Computed values

When dissolved Cd in W2C [P-31m] (rich limits set by the pure elements or spontaneous vacancies, ignoring other compounds) is calculated with optB86b-vdW on r2SCAN geometries (remark: the same calculation in r2SCAN missed its lab check), the equilibrium activation energy of diffusion by W vacancies, from its most stable site (W-rich) is 4.57 eV and the equilibrium activation energy of diffusion by W vacancies, from its most stable site (C-rich) is 4.49 eV.